DFT results

Mg$_2$(PO$_4$)Cl (space group Pna2$_1$, no. 33) / r²SCAN / switching energy barrier ΔE (upper limit) 93.7 meV atom⁻¹ / upper bound on the polar well depth 75.2 meV atom⁻¹ / E$_{nonpolar}$ − E$_{polar}$ 75.2 meV atom⁻¹
AsOF (space group Cc, no. 9) / r2SCAN+rVV10 / switching energy barrier ΔE (upper limit) 170 meV atom⁻¹ / upper bound on the polar well depth 170 meV atom⁻¹ / upper bound on the ideal switching field 30.7 MV/cm